First-principles data

| Formula | Case | Theory | Remark | net per-cycle Mo growth at 400 °C [atoms/nm²] |
|---|---|---|---|---|
| molybdenum thermal ALD on the Mo(110) surface by alternating MoCl₄ and CH₃OH pulses | doses: 10 Pa for 2 s then 100 Pa for 10 s, with 5 s purges | a mean-field microkinetic model on rev-vdW-DF2 (worse than guessing on published processes) | this model missed its lab check; saturation is unsure, as dense layers rebuild the surface; no growth of Mo, with solid MoCl2 favoured; that may be false, as this functional puts deposition too far uphill | 0.00 |